* interstitial fluorine at the Σ = 5 (310)[001] symmetrical tilt grain boundary in fluorite-type CoSi2, area per solute atom of 0.89 nm²: DFT (r2SCAN) (remark: not checked against measurements; the fracture surfaces are metastable; the host has moments that may be an artifact) free-surface segregation energy from its most stable form, which pushes one Co off its site into an interstice, in bulk CoSi2 (negative if bound) (solute left where the cleavage finds it) -3.71 eV
* Au on Si's site with added H near the interface of SiO2 on Si0.75Ge0.25(001) strained to Si, 3.6 Å into the Si0.75Ge0.25 from interface 1: DFT (r2SCAN) (remark: one site in one model; not checked against measurements) passivation energy ΔE_pass w.r.t. molecular H2 at EF − E_VBM = Eg/2 in Si0.75Ge0.25 (< 0 if exothermic) 0.34 eV
* reaction [WO3(OH)]⁻ + C2H4O3 ⇌ [WO2(C2H2O3)(OH)]⁻ + H2O in aqueous solution, ligand, in any protonation state: glycolate: DLPNO-CCSD(T)/CBS//B3LYP-D4 plus ωB97M-V/SMD solvation with no outer waters (remark: not checked against measurements, and ωB97M-V/SMD's mean absolute error on binding constants is 9.3 log units) log K value for the reaction at 25 °C 5.4
* orthorhombic zirconium disilicide (Cmcm), vacancy-assisted Li migration, Si-site substitution with a V_Si partner, c < a < b setting: RPBE on r2SCAN geometries (remark: not checked against measurements) solute–vacancy binding enthalpy at 0 K (positive when the pair is bound) -0.20 eV
* oxo-transfer reaction RhCl(PF3)2 + N2O → RhOCl(PF3)2 + N2 in the gas phase: PBE0-D3(BJ)//ωB97X-D3(BJ) (remark: the same calculation in ωB97M-V missed its lab check on transition metals' reaction enthalpies; a species has a lower, rearranged form) ΔrH(298 K) -36.0 kJ/mol
* reaction intermediate of Ti(CH3)Br3 + Al(CH3)3 → Ti(CH3)2Br2 + Al(CH3)2Br (ligand exchange, gas phase), S = 0, new bonds formed and old bonds not yet broken: PW6B95-D3(BJ)//ωB97X-D3(BJ) (remark: not checked against measurements) H_rel (298 K, separated reactants as zero) -40.7 kJ/mol
* HfC (Fm-3m), Rh migration by the vacancy mechanism, on Hf's site, paired with a vacancy of Hf: DFT (r2SCAN) (remark: this method missed its lab check; a lower path may be missing) Ea for diffusion at constant cv 3.42 eV
* bond scission in adsorbed NiCl2 yielding NiCl* + Cl* on the Ni/Si termination of NiSi(010) (Miller indices for b < a < c): harmonic transition-state theory on optB88-vdW//rev-vdW-DF2 (remark: the same calculation in rev-vdW-DF2 missed its lab check on barriers; the saddle has no imaginary mode on a rigid slab; it probably has a faster way to split) 200 °C forward rate constant, log10(k/s⁻¹) 12.4, 300 °C forward rate constant, log10(k/s⁻¹) 12.4, 400 °C forward rate constant, log10(k/s⁻¹) 12.4, log10 of the reverse rate coefficient in s⁻¹ per surface site at 300 °C, for unit coverages of the reacting species 7.4, base-10 logarithm of the reactive sticking coefficient at 300 °C 0.0
* a free-standing (-111) film of 3 cation layers cut from monoclinic (P21/c) Hf0.5Zr0.5O2, Hf and Zr in alternate planes, with 4 × (O replaced by 2 F) on each face per 44 Å² cell: PBEsol on r2SCAN+rVV10 geometries (remark: not checked against measurements) absolute difference in E_vac between the top and bottom surfaces 0.05 eV
* otherwise Cl-passivated Si(001)-(2 × 1) surface, reaction P(SiH3)3(g) → P(SiH3)2* + SiH3* (dissociative adsorption) at the two atoms of one dimer (bare Si and bare Si), simulation cell of area 2.36 nm²: transition-state theory on r2SCAN+rVV10 (remark: this method missed its lab check on barriers) log10 reaction rate (s⁻¹ per free site, from the gas, 1 Torr, 600 °C) 4.2, log10 reaction rate (s⁻¹ per free site, from the gas, 1 Torr, 800 °C) 3.2, log10 reaction rate (s⁻¹ per free site, from the gas, 1 Torr, 1000 °C) 2.6, common logarithm of the rate coefficient in s⁻¹ for reaction from the adsorbed state at T = 400 °C 10.3, common logarithm of the rate coefficient in s⁻¹ for reaction from the adsorbed state at T = 600 °C 10.8, common logarithm of the rate coefficient in s⁻¹ for reaction from the adsorbed state at T = 800 °C 11.1
* SiH2I2* dissociating to SiHI2* + H* on Co/Si-terminated CoSi(100) at 3.2 Me-amd/nm², 1.56 nm² cell, Me-amd: N,N'-dimethylacetamidinate: harmonic transition-state theory on r2SCAN+rVV10//rev-vdW-DF2 (remark: the same calculation in rev-vdW-DF2 missed its lab check on clean surfaces' barriers; the layer has a lower arrangement that the search missed; the barrier may be too low, as DFT didn't follow the whole path; any barrier to entering the layer is left out; the slab's lower magnetic state isn't used) log10(reaction probability per collision from the gas) at 300 °C, site blocking by the layer ignored -1.7
* a-GaZnO (Ga:Zn = 1:5), O atom (bonded to 4 Zn; 3.37 Å from the defect) at an O vacancy (charge +2; the missing O was bonded to 4 Zn; nearest metals Zn at 2.3 Å, Zn at 2.4 Å, Zn at 2.6 Å, Zn at 3.3 Å and Zn at 3.4 Å): DFT (r2SCAN) (remark: such values missed their lab check; a learned potential made the glass; the sign means little, as η is near 1) ¹⁷O NMR quadrupolar coupling parameter C_Q 3.45 MHz, asymmetry parameter of the nuclear quadrupole interaction 0.98
* interstitial O near the interface of SiO2 on 4H-SiC(1-100), 0.0 Å into the 4H-SiC from interface 2, bonded to 1 C + 1 Si at charge +1, bonded to 2 Si at charge -2: hybrid DFT (HSE06) (remark: one site in one model; shallow levels aren't counted; the defect moves or rebonds away from this site) stable charge state at the VBM of 4H-SiC 0.00 e, defect charge state with the Fermi level at the conduction band edge of 4H-SiC -2 e
* fluorinated β-Ga2O3(010), θ(F) = 11.6 nm⁻², reaction Ga(CF3COO)* + F* + CF3COOH(g) → Ga(CF3COO)2* + HF(g) at a top Ga atom (originally bonded to 3 F and 2 O), cell area 1.37 nm²: rev-vdW-DF2//r2SCAN+rVV10 (remark: not checked against measurements; the surface is metastable, as it has a lower form) ΔE of ligand uptake -0.25 eV
* gaseous ZrCpBr, name: bromo(cyclopentadienyl)zirconium: binary-encounter-Bethe (BEB) theory on G0W0 levels//ωB97X-D3(BJ) (remark: not checked against measurements) 8 eV total electron ionisation (EI) cross-section 0.550 Å², 10 eV total electron ionisation (EI) cross-section 1.41 Å², 12 eV total electron ionisation (EI) cross-section 3.38 Å², 15 eV total electron ionisation (EI) cross-section 6.51 Å², 20 eV total electron ionisation (EI) cross-section 11.3 Å², 30 eV total electron ionisation (EI) cross-section 17.5 Å²
* orthorhombic (Pca2_1) Hf0.5Zr0.5O2(001) ferroelectric capacitor with Mo(110) electrodes at zero bias, 8-cation-layer film, cation-ordered, strained bcc Mo electrodes matching the film, abrupt single domain, cubic fluorite taken as zero polarization, W in place of Mo in the top electrode's first plane, the top interface at the head of P: LDA on r2SCAN+rVV10 geometries (remark: not checked against measurements) ΔΦBn at the top interface vs. the unmodified interface 0.47 eV
* bare Re(0001), ordered monolayer of the thiol C4H10S (R-SH → RS* + ½ H2, R = butyl), 5.08 molecules per nm², 1 per cell: rev-vdW-DF2 (remark: this kind of calculation missed its lab check; such changes were mostly too negative) work-function modification Δϕ due to the coating -1.60 eV
* Hf0.5Zr0.5O2 (orthorhombic, (100) orientation) on SiO2 (amorphous), Si atom (bonded to 4 O at 1.57 to 1.68 Å; 2.8 Å from the defect's centre; 1.0 Å into the amorphous SiO2 from the interface) at an O vacancy with added F (charge +1; 0.4 Å into the orthorhombic Hf0.5Zr0.5O2 from the interface) in a stack: HSE06 ΔSCF (remark: atoms' shifts narrowly missed their lab check; one small model of the interface; the alloy is an ordered stand-in; the frozen core made Si's shifts 12% too large in test molecules) ΔBE (Si 2p, same atom, with defect minus without) 0.55 eV
* rhombohedral BTO (R3m), Ru atom occupying a Ba lattice site (Ru_Ba), each chemical potential set to the energy per atom of the pure element: hybrid DFT (HSE06) (remark: a hybrid suits this metal reservoir poorly; not checked against measurements) energy of defect formation with the Fermi level at the gap centre 6.88 eV, equilibrium charge state for a mid-gap Fermi level 1 e, defect formation energy of the +4 charge state for EF at the valence band edge -0.38 eV, defect formation energy of the +2 charge state for EF at the valence band edge 2.88 eV, defect formation energy of the +1 charge state for EF at the valence band edge 4.80 eV, defect formation energy of the 0 charge state for EF at the valence band edge 7.47 eV
* the gas-phase protolysis NbBr5 + CH3CH(CH3)OH → Nb(CH3CH(CH3)O)Br4 + HBr: transition-state theory with Eckart tunneling on ωB97M-V//ωB97X-D3(BJ) (remark: this method missed its lab check on rates; overstated, as the saddle lies below the reactants) log10(k∞/cm³ molecule⁻¹ s⁻¹) at 100 °C -14.4, log10(k∞/cm³ molecule⁻¹ s⁻¹) at 200 °C -14.7, log10(k∞/cm³ molecule⁻¹ s⁻¹) at 300 °C -14.8, log10(k∞/cm³ molecule⁻¹ s⁻¹) at 400 °C -14.9
* Al2SiO5 on GaN(0001), interstitial H (charge +1; 5.4 Å into the GaN from the interface at the N face (000-1) of GaN; nearest its centre are H at 0.0 Å, N at 1.0 Å and Ga at 1.9 Å) in a stack: PBEsol on HSE06 geometries (remark: atoms' shifts narrowly missed their lab check; one small model of the interface) defect-induced initial-state ΔEB(N 1s) for one atom at a distance of 1.0 Å from the defect center 0.72 eV, defect-induced initial-state ΔEB(Ga 2p) for one atom at a distance of 1.9 Å from the defect center 1.27 eV, defect-induced initial-state ΔEB(Ga 2p) for one atom at a distance of 2.3 Å from the defect center 0.36 eV, defect-induced initial-state ΔEB(Ga 2p) for one atom at a distance of 2.4 Å from the defect center 0.38 eV, defect-induced initial-state ΔEB(Ga 2p) for one atom at a distance of 2.5 Å from the defect center 0.37 eV, defect-induced initial-state ΔEB(N 1s) for one atom at a distance of 2.5 Å from the defect center 0.67 eV
* Sr,W-codoped polar orthorhombic ZrO2 (Pca2₁) with 6.25% Sr and 6.25% W on the cation sites, σ = 0, Zr28Sr2W2O64 SQS (one configuration), monodomain, direction 1 = longest axis, direction 3 = +P defined from the fluorite structure: DFT-PBEsol (remark: not checked against measurements) elastic modulus C11 308 GPa, elastic modulus C22 344 GPa, elastic modulus C33 333 GPa, elastic modulus C23 119 GPa, elastic modulus C13 99 GPa, elastic modulus C12 124 GPa
* hexagonal niobium diboride (P6/mmm), interstitial Zn (Zn_i): optB86b-vdW on r2SCAN geometries (remark: not checked against measurements; it pushes an atom of B off its site) Zn defect formation energy (reference: elemental bulk Zn) 7.35 eV
* hydroxylated m-HfO2(001) with 7.6 bridging OH per nm², reaction O-H* + (O)2Zr(NMe2)2* → (O)3Zr(NMe2)* + HNMe2 (later ligand exchange; following O-H* + Zr(NMe2)4 → O-Zr(NMe2)3* + HNMe2 and then O-H* + O-Zr(NMe2)3* → (O)2Zr(NMe2)2* + HNMe2; the grafted Zr is bonded to three O of the surface), simulation cell of area 1.06 nm²: HSE06-D3(BJ)//r2SCAN+rVV10 (remark: not checked against measurements; may be largely strain) energy of reaction including desorption of the gaseous product 0.78 eV, reaction energy to the adsorbed products, before desorption -0.40 eV, energy change on desorption of the product molecule (adsorbed → gas) 1.18 eV
* reaction AlCl* → Al* + Cl* on Al/Rh-terminated RhAl(110) precovered with 4.9 AlCl per nm², A = 1.01 nm²: r2SCAN+rVV10//rev-vdW-DF2 (remark: the same calculation in rev-vdW-DF2 missed its lab check on clean surfaces' barriers; the barrier may be too high, as the path starts above the reactants' lowest state; any barrier to entering the layer is left out) transition-state energy referenced to the vapour-phase reactant -1.61 eV
* orthorhombic (Pca2_1) ZrO2(001) ferroelectric capacitor with W(110) electrodes at zero bias, 8 cation planes thick, bcc W strained to fit the film, abrupt single-domain model, polarization counted from cubic fluorite, with 1/2 O added for each outermost cation at its top interface, at the top electrode: PBEsol on r2SCAN+rVV10 geometries (remark: the same calculation in r2SCAN+rVV10 missed its lab check; includes any change in the interface's bonding) change in electron Schottky barrier height on polarization reversal (P away from minus toward the electrode) 0.21 eV
* Si-Sn bond oxidation in an aqueous medium with HO2⁻ as the oxidant (SiGeSn represented by a SiH2(OH)-SnH3 cluster), microsolvated by 3 additional H2O, c(etchant) = 1 mol/L, oxidation in multiple steps: LC-ωPBE-D3(BJ)/SMD//B3LYP-D4 (remark: this method missed its lab check) free energy of the adduct intermediate relative to the isolated reactants at 25 °C 11.0 kJ/mol, Gibbs free energy of TS2 (Sn–O bond formation, Si–Sn and O–O bond cleavage, H transfer) relative to the separated reactants at 25 °C 31.6 kJ/mol
* short-circuited Ir(111)/Hf0.5Zr0.5O2(111)/Ir(111) capacitor with the film in the ferroelectric Pca2_1 phase, 6 cation planes thick, ordered alloy, fcc Ir strained to fit the film, abrupt single-domain model, polarization counted from cubic fluorite, with 1 O added for each outermost cation at its top interface, at the top electrode: PBEsol with a finer k-mesh on r2SCAN+rVV10 geometries (remark: the same calculation in r2SCAN+rVV10 missed its lab check; includes any change in the interface's bonding) change in electron Schottky barrier height on polarization reversal (P away from minus toward the electrode) 0.08 eV
* tetragonal Al3 Ru2 (I4/mmm), vacancy-assisted Ir migration, substituting for Al, as a complex with a vacant Al site: DFT (r2SCAN) (remark: in the lowest pair an atom of Ru has filled the Al vacancy and left its own site empty) magnetic moment of the iridium atom in the minimum-energy configuration 0 Bohr magnetons, defect relaxation volume in the ground state -3.6 Å3, nearest iridium-aluminum separation in the lowest-energy state 2.49 Å, nearest iridium-ruthenium separation in the lowest-energy state 2.58 Å
* reaction Ni(CH2CHCH2)(Cp)* → Ni(CH2CHCH2)* + (Cp)* on Ni-terminated δ-Ni2Si(100) (axes b < a < c) precovered with 2.9 N(CH3)2 per nm², A = 1.05 nm²: harmonic transition-state theory on optB88-vdW//rev-vdW-DF2 (remark: the same calculation in rev-vdW-DF2 missed its lab check on clean surfaces' barriers; the barrier may be too high, as the path starts above the reactants' lowest state; the layer rearranges into a higher form than its reference, and a lower one may exist; may be too fast, as any rise to the separated fragments isn't counted) log10(reaction probability per collision from the gas) at 300 °C, site blocking by the layer ignored -5.1
* a-InGaO (In:Ga = 1:2), O atom (bonded to 2 In and 2 Ga at 1.92 to 2.34 Å), quenched structure 5, no defects: LAK on r2SCAN geometries (remark: such values missed their lab check; a learned potential made the glass) ¹⁷O NMR quadrupolar coupling parameter C_Q 4.38 MHz
* a 3-atom In cluster on W(110), with half a layer of O in threefold hollows (2×1), unreacted with the surface: r2SCAN+rVV10 (remark: this method missed its lab check) E(heaped or upright) − E(flat-lying) 0.87 eV